Simulation summary

the orthorhombic cobalt nickel boride CoNiB(010) surface in No. 46 (9.9 Å film) was studied in PET-OMat-S (machine-learned potential), where its E_surf equals 2.9 J m⁻².
the monoclinic lithium lutetium bismuth sulfide Li2LuBiS4(010) surface in No. 12 (3.8 Å film) was studied in PET-MAD-S 1.6 (machine-learned potential), where its E_surf equals 0.5 J m⁻².
Within PBEsol, the (11-20) surface of Ge2STe in R3m (4.0 Å film) is found to have an E_surf of 0.2 J m⁻².
the orthorhombic ordered W0.5Mo0.5(010) surface in No. 65 (6.7 Å film) was studied in PBE, where its E_surf equals 3.1 J m⁻².
The (11-20) surface of Al2PAs in P3m1 (7.9 Å film) was studied in PBE+D3(BJ) (remark: doubtful: it includes the strain energy of another functional's geometry), where its E_surf equals 0.9 J m⁻².
the monoclinic lithium gallium aluminum oxide Li3GaAl2O6(100) surface in No. 12 (8.7 Å film) was studied in PBEsol, where its E_surf equals 2.1 J m⁻².
Within PBE, the (110) surface of MgZnHF3 in Cmcm (4.5 Å film) (remark: doubtful: it includes the strain energy of another functional's geometry) is found to have an E_surf of 0.5 J m⁻².
the tetragonal BaCdPF(100) surface in No. 129 (13.1 Å film) was studied in r2SCAN+D3(BJ), where its E_surf equals 0.9 J m⁻².
the tetragonal ordered Hf0.5Zr0.5N(101) surface in No. 141 (8.1 Å film) was studied in PET-OMat-S (machine-learned potential), where its E_surf equals 1.7 J m⁻².
Within WC, the orthorhombic CuSeS(100) surface in No. 29 (12.0 Å film) (remark: doubtful: it includes the strain energy of another functional's geometry) is found to have an E_surf of 0.4 J m⁻².
Within PET-OMAD-S (machine-learned potential), the (001) surface of δ′-Ti2N in I41/amd (11.1 Å film) is found to have an E_surf of 1.9 J m⁻².
Within PBE, the tetragonal tungsten molybdenum carbide WMoC(100) surface in No. 119 (6.5 Å film) is found to have an E_surf of 2.2 J m⁻².
the hexagonal Sc2CuGeN4(11-20) surface in No. 187 (6.8 Å film) was studied in PET-OMAD-S (machine-learned potential), where its E_surf equals 0.8 J m⁻².
the monoclinic ordered Ta0.5Nb0.5Al3(010) surface in No. 12 (5.8 Å film) was studied in optB88-vdW (remark: doubtful: it includes the strain energy of another functional's geometry), where its E_surf equals 2.0 J m⁻².
Within r2SCAN, the orthorhombic titanium iridium silicide TiIrSi2(100) surface in No. 31 (3.9 Å film) (remark: doubtful: it includes the strain energy of another functional's geometry) is found to have an E_surf of 1.6 J m⁻².
Within EAM (force field), the ZrGa2-type TiAl2(010) surface (6.1 Å film) is found to have an E_surf of 1.1 J m⁻².
The (11-20) surface of NaLaO2 in R-3m (7.2 Å film) was studied in PET-OMat-S (machine-learned potential), where its E_surf equals 0.9 J m⁻².
Within PET-OMAD-S (machine-learned potential), the hexagonal ordered Ta0.5Nb0.5C(11-20) surface in No. 187 (3.7 Å film) is found to have an E_surf of 2.2 J m⁻².
Within LDA, the hexagonal Mo-Ir compound MoIr(11-20) surface in No. 187 (8.2 Å film) is found to have an E_surf of 3.5 J m⁻².
Within MACE-MPA-0 (machine-learned potential), the (001) surface of rock-salt SnSe in Fm-3m (9.0 Å film) is found to have an E_surf of 0.2 J m⁻².
the tetragonal niobium sulfide NbS2(001) surface in No. 141 (11.9 Å film) was studied in RPBE (remark: doubtful: it includes the strain energy of another functional's geometry), where its E_surf equals 0.2 J m⁻².
Within PBE, the monoclinic ordered NiGe0.5Si0.5(100) surface in No. 4 (13.6 Å film) (remark: doubtful: it includes the strain energy of another functional's geometry) is found to have an E_surf of 0.3 J m⁻².
Within r2SCAN, the monoclinic Ta3Ge4Si2(001) surface in No. 5 (20.0 Å film) (remark: doubtful: it includes the strain energy of another functional's geometry) is found to have an E_surf of 2.1 J m⁻².
The (001) surface of rock-salt LaAs in Fm-3m (6.1 Å film) was studied in MACE-MPA-0 (machine-learned potential), where its E_surf equals 0.6 J m⁻².
Within r2SCAN+D3(BJ), the hexagonal Laves phase HfAl2(10-10) surface (9.1 Å film) is found to have an E_surf of 2.1 J m⁻².
the δ-Al3Ni2(0001) surface (14.7 Å film) was studied in PET-OMat-S (machine-learned potential), where its E_surf equals 1.7 J m⁻².
Within PBEsol, the 3R delafossite YCuO2(11-20) surface (7.0 Å film) is found to have an E_surf of 1.0 J m⁻².
The (010) surface of CoFe in Cmmm (12.1 Å film) was studied in RPBE (remark: doubtful: it includes the strain energy of another functional's geometry), where its E_surf equals 2.3 J m⁻².
the hexagonal close-packed Re(11-20) surface (6.9 Å film) was studied in PET-OMAD-S (machine-learned potential), where its E_surf equals 3.5 J m⁻².
Within r2SCAN, the orthorhombic ZrGeTe4(110) surface in No. 36 (11.5 Å film) (remark: doubtful: it includes the strain energy of another functional's geometry) is found to have an E_surf of 0.6 J m⁻².
Within MEAM (force field), the cubic Ni-Cu compound NiCu(110) surface in No. 221 (4.0 Å film) is found to have an E_surf of 1.1 J m⁻².
Within PBE+D3(BJ), the tetragonal SiS2(110) surface in No. 122 (8.0 Å film) (remark: doubtful: it includes the strain energy of another functional's geometry) is found to have an E_surf of 0.7 J m⁻².